Simulation summary

Formula & Space group & System & Functional & Lattice parameter a [angstrom] & c-axis length [angstrom] & Doped-site bond distance d$_{avg}$, averaged over the 3 nearest neighbours [angstrom] & Volumetric strain based on volume per atom [%] \\
\hline
hexagonal Mg$_{3}$BN$_{3}$ & P6$_{3}$/mmc, hexagonal & substitutional Sr on the Mg site (3-fold site), substitution level 1/24 & DFT-r2SCAN & 3.594 & 15.97 & 2.299 & 3.174 \\